Simulation summary

Q: What does PET-OMat-S (machine-learned potential) give for W2InC in P63/mmc?
A: The average volume per atom is 14.9 Å³ per atom.

Q: What does r2SCAN meta-GGA give for Rb2HgF6 in Fm-3m (-1.6% uniaxial strain along [001])?
A: The average volume per atom is 17.8 Å³ per atom.